## pyrochlore La2Hf2O7 (Fd-3m), gap: HSE06, wavelength: 589, thickness: 500
r2SCAN with independent particles and HSE06's gap, at 589 nm results
refractive index at 589 nm, if that lies below the direct gap: 2.03
birefringence at 589 nm, if that lies below the direct gap: 0.000

## monoclinic zinc molybdenum oxide, gap: own, wavelength: 589, thickness: 500
r2SCAN with independent particles and r2SCANh's gap, at 589 nm results
refractive index at 589 nm, if that lies below the direct gap: 2.50
birefringence at 589 nm, if that lies below the direct gap: 0.236

## strontium hafnium oxide (Sr₂Hf₃O₈) (C2/m, monoclinic), gap: own, wavelength: 589, thickness: 500
r2SCAN with independent particles and r2SCAN's gap, at 589 nm results
refractive index at 589 nm, if that lies below the direct gap: 1.97
birefringence at 589 nm, if that lies below the direct gap: 0.091

## Ca3SbBO3 (P63/mmc), gap: G0W0, wavelength: 589, thickness: 500
r2SCAN with independent particles and G0W0's gap, at 589 nm results
refractive index at 589 nm, if that lies below the direct gap: 2.28
birefringence at 589 nm, if that lies below the direct gap: 0.075

## PbSb2O6-type calcium metaantimonate (P3̄1m, trigonal), gap: G0W0, wavelength: 589, thickness: 500
r2SCAN with independent particles and G0W0's gap, at 589 nm results
refractive index at 589 nm, if that lies below the direct gap: 1.78
birefringence at 589 nm, if that lies below the direct gap: 0.061

## Ruddlesden–Popper Ba₃Sn₂O₇, gap: own, wavelength: 589, thickness: 500
r2SCAN with independent particles and r2SCANh's gap, at 589 nm results
refractive index at 589 nm, if that lies below the direct gap: 2.011
birefringence at 589 nm, if that lies below the direct gap: 0.025

## PbMn2Cl6 (P-31m), gap: HSE06, wavelength: 589, thickness: 500
r2SCAN+U+rVV10 with independent particles and HSE06's gap, at 589 nm results
refractive index at 589 nm, if that lies below the direct gap: 1.98
birefringence at 589 nm, if that lies below the direct gap: 0.000

## scandium titanium oxide (Sc₂TiO₅) (Cmc2₁, orthorhombic), gap: HSE06, wavelength: 589, thickness: 500
r2SCAN with independent particles and HSE06's gap, at 589 nm results
refractive index at 589 nm, if that lies below the direct gap: 2.06
birefringence at 589 nm, if that lies below the direct gap: 0.044

## Ba₃Ge₆O₉N₄ (P3, trigonal), gap: HSE06, wavelength: 589, thickness: 500
r2SCAN with independent particles and HSE06's gap, at 589 nm results
refractive index at 589 nm, if that lies below the direct gap: 1.86
birefringence at 589 nm, if that lies below the direct gap: 0.011

## BaTi₆O₁₃ (barium hexatitanate) (P1̄, triclinic), gap: HSE06, wavelength: 589, thickness: 500
r2SCAN with independent particles and HSE06's gap, at 589 nm results
refractive index at 589 nm, if that lies below the direct gap: 2.341
birefringence at 589 nm, if that lies below the direct gap: 0.061

## Sr(IO₃)₂·H₂O (P2₁/c, monoclinic), gap: HSE06, wavelength: 589, thickness: 500
r2SCAN with independent particles and HSE06's gap, at 589 nm results
refractive index at 589 nm, if that lies below the direct gap: 1.843
birefringence at 589 nm, if that lies below the direct gap: 0.080

## VO (vanadium(II) oxide) (Pmmn, orthorhombic), gap: HSE06, wavelength: 589, thickness: 500
r2SCAN+U with independent particles and HSE06's gap, at 589 nm results
refractive index at 589 nm, if that lies below the direct gap: 2.38
birefringence at 589 nm, if that lies below the direct gap: 0.116

## alpha-zinc pyrovanadate (C2/c, monoclinic), gap: HSE06, wavelength: 589, thickness: 500
r2SCAN+rVV10 with independent particles and HSE06's gap, at 589 nm results
refractive index at 589 nm, if that lies below the direct gap: 2.14
birefringence at 589 nm, if that lies below the direct gap: 0.144

## huanzalaite (magnesium tungsten oxide), gap: HSE06, wavelength: 589, thickness: 500
r2SCAN with independent particles and HSE06's gap, at 589 nm results
refractive index at 589 nm, if that lies below the direct gap: 2.144
birefringence at 589 nm, if that lies below the direct gap: 0.109

## CuMnO2 (C2/m), gap: HSE06, wavelength: 589, thickness: 50
r2SCAN+U with independent particles and HSE06's gap, at 589 nm results
refractive index at 589 nm, if that lies below the direct gap: 2.63
birefringence at 589 nm, if that lies below the direct gap: 0.549

## strontium titanium oxide (Sr₃TiO₅) (I4/mcm, tetragonal), gap: own, wavelength: 589, thickness: 500
r2SCAN with independent particles and r2SCAN's gap, at 589 nm results
refractive index at 589 nm, if that lies below the direct gap: 2.03
birefringence at 589 nm, if that lies below the direct gap: 0.052

## cadmium titanium oxide (CdTi₂O₅) (Cmcm, orthorhombic), gap: HSE06, wavelength: 589, thickness: 500
r2SCAN with independent particles and HSE06's gap, at 589 nm results
refractive index at 589 nm, if that lies below the direct gap: 1.95
birefringence at 589 nm, if that lies below the direct gap: 0.167

## BaAg₂SiS₄ (I222, orthorhombic), gap: HSE06, wavelength: 589, thickness: 500
r2SCAN+rVV10 with independent particles and HSE06's gap, at 589 nm results
refractive index at 589 nm, if that lies below the direct gap: 2.51
birefringence at 589 nm, if that lies below the direct gap: 0.157